DFT results

r2SCAN+rVV10 run on free-standing (111) slab of polar orthorhombic (Pca21) ZrO₂ with 3 cation layers, polar axis along c, 4 O per surface replaced by 2 F each, per 46 Å² cell (remark: the same calculation in HSE06 missed its lab check; it may have no barrier to the lower form; only metastable; the k-mesh can miss a band edge) finished: ionisation energy (from the bulk band edge, polarization's positive face) = 9.27 eV, ionisation energy (from the bulk band edge, polarization's negative face) = 9.79 eV
one-shot HSE06 on r2SCAN+rVV10 orbitals and geometries run on slab model of the monoclinic HfO₂ (010) surface (P21/c, free-standing, 6 cation layers), biaxial strain ε = +3%, bare surfaces (remark: this method missed its lab check; the k-mesh can miss a band edge) finished: ionisation energy (from the bulk band edge, mean of both faces) = 8.98 eV